{"formula": "Ge4SSe2Te", "sg": "Pm", "case": "sheet, 3 layers", "xc": "r2SCAN+rVV10", "avg. NN distance rNN [Å]": 2.525, "separation of the outermost nuclei along the surface normal [Å]": 13.85, "average spacing between adjacent layers [Å]": 5.553}
{"formula": "LiSr2RuO6(100) slab", "sg": "I4/m, #87", "case": "5.4 Å thick", "xc": "r²SCAN", "avg. NN distance rNN [Å]": 1.956, "film thickness measured between the outermost atomic centers [Å]": 5.006, "shortest interatomic distance [Å]": 1.791}
{"formula": "YRu2Ge2(100) slab", "sg": "I4/mmm, #139", "case": "8.4 Å thick", "xc": "r²SCAN", "avg. NN distance rNN [Å]": 2.546, "film thickness measured between the outermost atomic centers [Å]": 6.539, "shortest interatomic distance [Å]": 2.392}
{"formula": "Sc3RhGa2", "sg": "P4/mmm", "case": "(110) surface, 9.3 Å film", "xc": "r²SCAN", "avg. NN distance rNN [Å]": 2.787, "film thickness measured between the outermost atomic centers [Å]": 7.278, "shortest interatomic distance [Å]": 2.590}
{"formula": "Y2Sb(100) slab", "sg": "I4/mmm, #139", "case": "4.4 Å thick", "xc": "r²SCAN", "avg. NN distance rNN [Å]": 3.138, "film thickness measured between the outermost atomic centers [Å]": 3.131, "shortest interatomic distance [Å]": 3.093}
{"formula": "Mg2Ir2Al", "sg": "Immm", "case": "(010) surface, 11.1 Å film", "xc": "r²SCAN", "avg. NN distance rNN [Å]": 2.508, "film thickness measured between the outermost atomic centers [Å]": 10.31, "shortest interatomic distance [Å]": 2.354}
{"formula": "V2CrCo(110) slab", "sg": "P4/mmm, #123", "case": "8.1 Å thick", "xc": "r²SCAN", "remark": "doubtful", "avg. NN distance rNN [Å]": 2.440, "film thickness measured between the outermost atomic centers [Å]": 6.290, "shortest interatomic distance [Å]": 2.351}
{"formula": "AuSn2Sb(11-20) slab", "sg": "R3m, #160", "case": "4.1 Å thick", "xc": "r²SCAN", "avg. NN distance rNN [Å]": 2.780, "film thickness measured between the outermost atomic centers [Å]": 3.143, "shortest interatomic distance [Å]": 2.743}
{"formula": "Hf5Mn4Fe(101) slab", "sg": "P4/mmm, #123", "case": "12.2 Å thick", "xc": "r²SCAN", "avg. NN distance rNN [Å]": 2.727, "film thickness measured between the outermost atomic centers [Å]": 11.95, "shortest interatomic distance [Å]": 2.534}
{"formula": "ScIrSn(10-10) slab", "sg": "P-62m, #189", "case": "19.5 Å thick", "xc": "r²SCAN", "avg. NN distance rNN [Å]": 2.736, "film thickness measured between the outermost atomic centers [Å]": 17.75, "shortest interatomic distance [Å]": 2.683}
{"formula": "Co2Ni2Cu3(10-11) slab", "sg": "R-3m, #166", "case": "8.5 Å thick", "xc": "r²SCAN", "avg. NN distance rNN [Å]": 2.437, "film thickness measured between the outermost atomic centers [Å]": 7.884, "shortest interatomic distance [Å]": 2.371}
{"formula": "ordered PbS0.2Te0.8(11-20) slab", "sg": "R-3m, #166", "case": "4.5 Å thick", "xc": "HSE", "avg. NN distance rNN [Å]": 2.930, "film thickness measured between the outermost atomic centers [Å]": 2.406, "shortest interatomic distance [Å]": 2.710}
{"formula": "CaV3O8", "sg": "C2/m", "case": "(110) surface, 14.0 Å film", "xc": "r²SCAN", "avg. NN distance rNN [Å]": 1.740, "film thickness measured between the outermost atomic centers [Å]": 12.09, "shortest interatomic distance [Å]": 1.598}
{"formula": "CdAt2", "sg": "P-3m1, #164", "case": "two-dimensional structure, 2-layer stack", "xc": "HSE06+D3", "avg. NN distance rNN [Å]": 3.087, "separation of the outermost nuclei along the surface normal [Å]": 10.81, "average spacing between adjacent layers [Å]": 7.248}
{"formula": "YRhPdIn(110) slab", "sg": "F-43m, #216", "case": "4.7 Å thick", "xc": "r²SCAN", "avg. NN distance rNN [Å]": 2.689, "film thickness measured between the outermost atomic centers [Å]": 2.680, "shortest interatomic distance [Å]": 2.623}
{"formula": "ordered W0.75Mo0.25(100) slab", "sg": "I4/mmm, #139", "case": "11.1 Å thick", "xc": "r²SCAN", "avg. NN distance rNN [Å]": 2.682, "film thickness measured between the outermost atomic centers [Å]": 8.810, "shortest interatomic distance [Å]": 2.659}